First-principles data

compound; symmetry; case; method; remark; result
the reaction CH3CNCH3* → CH3NCCH2* + H* on Si-terminated IrSi(011) (axes b < a < c); -; -; optB88-vdW//rev-vdW-DF2; the same calculation in rev-vdW-DF2 missed its lab check; reaction barrier measured from the adsorbed reactant 1.28 eV
Cu; Fm-3m; H-S pair (interstitial H and S on Cu's site), 108-site supercell, 4.00 Å apart, sharing 1 host neighbour, H beside 6 Cu; RPBE on rescaled r2SCAN geometries; not checked against measurements; E_bind (> 0 attractive, < 0 repulsive) -0.017 eV
gaseous Mo(Si(OSiH3)3)Cl4; -; -; ωB97M-V//ωB97X-D3(BJ); -; ground-state spin multiplicity 2
hydroxylated bixbyite In2O3(111) with 3.4 bridging OH/nm²; -; reaction O-H* + Sn(iPr)(NMe2)3 → O-Sn(iPr)(NMe2)2* + HNMe2 (first ligand exchange), slab model with a 1.78 nm² lateral cell; RPBE//r2SCAN+rVV10; not checked against measurements; "pre-reaction adsorption energy, negative when bound 0.72 eV; overall reaction energy, from separated reactants to separated products 0.40 eV; E_rxn at the most stable site found (separated products vs. separated reactants) -0.03 eV; ΔE_rxn from the separated reactants to the adsorbed products, prior to desorption 0.70 eV; energy required to desorb the gaseous product -0.30 eV"
gaseous SbCl3(C2H4); -; -; PBE0-D3(BJ); -; "total dipole moment 3.34 D; HOMO level -8.14 eV; calculated E_gap (HOMO-LUMO) 6.25 eV; zero-point vibrational correction 146.4 kJ/mol; standard molar entropy at 298 K 444 J/(mol K); harmonic ν̃ of the most intense IR band 352 cm⁻¹"
α-Al2O3; R-3c, #167; Cr substituting for Al (Cr_Al), 1×10^20 uncharged defects per cm³, each with 3 unpaired electrons, mean over directions; PBEsol (partly with r2SCAN force constants) + T-matrix and Boltzmann transport; "the same calculation in r2SCAN missed its lab check; leaves out scattering by the defect's spin or reorientation"; "phonon thermal conductivity at 300 K with mean free paths limited to 20 nm by boundary scattering 12.1 W/(m K); phonon thermal conductivity at 300 K with mean free paths limited to 100 nm by boundary scattering 20.0 W/(m K); phonon thermal conductivity at 300 K with mean free paths limited to 1000 nm by boundary scattering 29.3 W/(m K)"
the gas-phase dissociative electron attachment e⁻ + GaMeCl → GaCl + CH3⁻; -; -; PBE0-D3(BJ)//ωB97X-D3(BJ); not checked against measurements; 0 K thermochemical threshold energy 0.97 eV
MoI3 adsorbate on Mo(111); -; -; RPBE//rev-vdW-DF2; the same calculation in rev-vdW-DF2 missed its lab check on binding energies; "harmonic-oscillator adsorption free energy at 10 Pa, 200 °C -4.96 eV; harmonic-oscillator adsorption free energy at 10 Pa, 300 °C -4.67 eV; harmonic-oscillator adsorption free energy at 10 Pa, 400 °C -4.38 eV"
a 6-atom Pt cluster on Si(111), with one CH3 on each top Si atom; -; lowest form found, unreacted with the surface; PBEsol; "the same calculation in r2SCAN+rVV10 missed its lab check; a larger cell may hold a lower, longer shape; rests on an intact structure that is metastable against reacting with the surface; the program warned about an electronic state"; cluster binding energy per atom with respect to atoms in vacuum (> 0 if bound) 3.91 eV
I loss from SnH2I2⁺ to give SnH2I⁺ in the gas phase; -; -; ωB97M-V//ωB97X-D3(BJ); not checked against measurements; fragmentation energy at 0 K 1.01 eV
bare (-111) surface of monoclinic ZrO2; -; reacted HF (split into F (on Zr) and H (on O)), θ = 0.75 nm⁻²; r2SCAN on r2SCAN+rVV10 geometries; other products may be lower; adsorbate-induced vacuum level shift relative to the adsorbate-free surface -0.11 eV
amorphous HfO2 with 6.7 OH per nm²; -; "reaction O-H* + Hf(MeCp)2Me2 → O-Hf(MeCp)Me2* + MeCpH (Hf(MeCp)2Me2 = dimethylbis(methylcyclopentadienyl)hafnium) at a full inhibitor layer of (dimethylamino)trimethylsilane (bound by SiMe3(NMe2) + H* → SiC3H9* + C2H7N; 2.5 per nm²), less one molecule per cell,, 1.19 nm² cell, gas at 10 Pa"; transition-state theory on rev-vdW-DF2//r2SCAN+rVV10; "not checked against measurements; one patch of a glass that a learned potential made; with estimated vibrations"; "base-10 logarithm of the per-site net rate in s⁻¹ at 150 °C, assuming no competing reactions -24.4; base-10 logarithm of the per-site net rate in s⁻¹ at 250 °C, assuming no competing reactions -20.3; base-10 logarithm of the per-site net rate in s⁻¹ at 350 °C, assuming no competing reactions -17.4"